DFT results

Formula  Space group  System  Method  Lowest zone-centre optic mode frequency (negative when imaginary) [1/cm]
rock-salt HfC  Fm-3m  strained +3.38% in shear between [001] and [110]  DFT (LDA)  444.1